DFT results

- CuInS2 (#160), neutral vacancy on the sulfur sublattice (next to 1 Cu and 3 In), 28-atom cell: DFT-r2SCAN mean outward relaxation of the nearest neighbours around the defect -0.183 Å, largest host-atom relaxation distance 0.400 Å
- Hf5CN4 (#139), neutral vacancy on the hafnium sublattice (next to 4 C and 2 N), 50-atom cell: DFT-r2SCAN mean outward relaxation of the nearest neighbours around the defect 0.077 Å, largest host-atom relaxation distance 0.121 Å
- Ta3CrAl2C2 (P3m1), neutral Al-on-Ta antisite (site 3 of 3), 32-atom cell: DFT-r2SCAN mean outward relaxation of the nearest neighbours around the defect -0.023 Å, largest host-atom relaxation distance 0.037 Å
- Mg2Sc6CO (#225), neutral vacancy on the oxygen sublattice, 40-atom cell: DFT-r2SCAN mean outward relaxation of the nearest neighbours around the defect 0.048 Å, largest host-atom relaxation distance 0.048 Å
- Ba3LaFe2O9 (#164), neutral vacancy on the barium sublattice (12-fold site), 30-atom cell: DFT-r2SCAN mean outward relaxation of the nearest neighbours around the defect 0.029 Å, largest host-atom relaxation distance 0.174 Å
- Pd7GaAs2 (I4/mmm), neutral As vacancy, 30-atom cell: DFT-r2SCAN mean outward relaxation of the nearest neighbours around the defect -0.043 Å, largest host-atom relaxation distance 0.120 Å
- Mg3Cd3STe5 (#156), neutral vacancy on the cadmium sublattice (next to 3 S and 1 Te), 48-atom cell: DFT-r2SCAN mean outward relaxation of the nearest neighbours around the defect 0.127 Å, largest host-atom relaxation distance 0.137 Å
- Cs3RbCd2Pb2 (#6), neutral vacancy on the cesium sublattice (site 3 of 3), 32-atom cell: DFT-r2SCAN mean outward relaxation of the nearest neighbours around the defect -0.068 Å, largest host-atom relaxation distance 0.724 Å
- Hf2ZrTiS8 (#156), neutral vacancy on the sulfur sublattice (site 6 of 8), 36-atom cell: r²SCAN+D3(BJ) mean outward relaxation of the nearest neighbours around the defect 0.374 Å, largest host-atom relaxation distance 0.394 Å
- TiIrAl3 (Pm-3m), neutral Ti vacancy, 30-atom cell: DFT-r2SCAN mean outward relaxation of the nearest neighbours around the defect -0.067 Å, largest host-atom relaxation distance 0.178 Å
- PbCdSn2Te4 (#10), neutral vacancy on the tin sublattice (site 1 of 2), 32-atom cell: DFT-r2SCAN mean outward relaxation of the nearest neighbours around the defect 0.098 Å, largest host-atom relaxation distance 0.222 Å
- Mg2Zn4S3Se3 (#6), neutral vacancy on the selenium sublattice (site 2 of 3), 24-atom cell: DFT-HSE06 mean outward relaxation of the nearest neighbours around the defect -0.184 Å, largest host-atom relaxation distance 0.820 Å